DFT results

- Pt₂ScLaGe₂(01-13) slab [P-3m1]: DFT (r2SCAN) work function 3.20 eV
- Rh₄ScSi₂(210) slab [Pnma]: DFT (r2SCAN) work function 3.93 eV
- Zr3ZnGa3 [Cmcm], (113) surface: DFT (r2SCAN) work function 4.35 eV
- Ga₂Au₃Rb(210) slab [Pnma]: DFT (r2SCAN) work function 3.19 eV
- ScMgIn [P63/mmc], (0001) surface: DFT (r2SCAN) work function 3.67 eV
- TiV4W [C2/m], (40-1) surface: DFT (r2SCAN) work function 3.78 eV
- Y4As2O [I4/mmm], (101) surface: r2SCAN+rVV10 work function 3.04 eV
- W₂NbB₄(110) slab [Immm]: DFT (r2SCAN) work function 4.46 eV
- ReNbSi(112) slab [Pnma]: DFT (r2SCAN) work function 4.63 eV
- TiScN₂(101) slab [C2/m]: DFT (r2SCAN) work function 2.37 eV
- Ga₃IrTb(001) slab [Pnma]: DFT (r2SCAN) work function 3.06 eV
- Ti₅Te₈(010) slab [C2/m]: DFT (r2SCAN) work function 4.60 eV
- GaPdMgLi(110) slab [F-43m]: r2SCAN+rVV10 work function 3.72 eV
- WLa₂N₃(010) slab [C2/m]: DFT (r2SCAN) work function 1.95 eV
- Ti₃O(11-22) slab [P-31c]: DFT (r2SCAN) work function 3.78 eV
- A15 Nb₃Sb(211) slab: DFT-PBEsol work function 3.90 eV
- LaSb (lanthanum monoantimonide) [P4/mmm], (102)-oriented surface: r2SCAN+rVV10 work function 3.30 eV
- BaPt2Ga3 [Cmcm], (130) surface: DFT (r2SCAN) work function 3.24 eV
- NiLuSi₂(110) slab [Cmcm], no spin: DFT (r2SCAN) work function 3.52 eV
- TaS5 [P21/m], (012) surface: r2SCAN+D4 work function 4.88 eV
- RuV₂(211) slab [I4/mmm]: DFT (r2SCAN) work function 4.02 eV
- AcCu3 [P63/mmc], (10-10) surface: DFT (r2SCAN) work function 2.60 eV
- GaV₃C₂(10-10) slab [P6₃/mmc]: DFT-PBEsol work function 4.29 eV
- ScLa₂Si₂(201) slab [P4/mbm]: r2SCAN+rVV10 work function 3.35 eV